[evGW0@r2SCAN] Al2Ga2P3Sb in R3m, no. 160: calculated band gap E_g = 1.21 eV
[rVV10] C5F2BrI2N in P2_1/c, no. 14, in the C5H2BrI2N lattice: calculated band gap E_g = 2.35 eV
[HSE06] GaNiV in P6_3/mmc, no. 194: calculated band gap E_g = 0.00 eV
[LDA] Mo2W2Se3Te5 in Cm, no. 8, under 8 GPa pressure: calculated band gap E_g = 0.43 eV
[HSE06] Cu5NiRh4 in P3m1, no. 156: calculated band gap E_g = 0.00 eV
[WC] Ba2Pb4TiO8 in I4/mmm: calculated band gap E_g = 0.61 eV
[vdW-DF-cx] Nb3B4 in Immm, +3% shear strain between [010] and [100]: calculated band gap E_g = 0.00 eV [experiment: unstrained Nb3B4 (Immm): band gap = 0 eV (metallic, no gap)]
[WC] Nb5Mo in P-3m1: calculated band gap E_g = 0.00 eV
[r2SCAN+D3(BJ)] C5H16N2O10P2 in P-1, no. 2, under 0.5 GPa pressure: calculated band gap E_g = 4.78 eV
[HSE06] InCs2Cl5 in P4/mmm, no. 123, +0.5% strain applied along the [100] axis: calculated band gap E_g = 4.39 eV
[vdW-DF-cx] Sr2Mg2SiSn in P2_1/m, no. 11, in the Sr2Mg2SiGe lattice: calculated band gap E_g = 0.00 eV
[PBEsol] ScAuSn in Pnma: calculated band gap E_g = 0.00 eV
[SCAN] Ga4C3 in R-3m: calculated band gap E_g = 0.43 eV
[r2SCAN+rVV10] Al3Co4Ti in P4/mmm, no. 123: calculated band gap E_g = 0.00 eV
[PBEsol] GaBAl3O8 in Cm, no. 8: calculated band gap E_g = 0.00 eV
[SCAN+rVV10] W2Ta12TiZr in Fm-3, no. 202, +3% strain applied along the [110] axis: calculated band gap E_g = 0.00 eV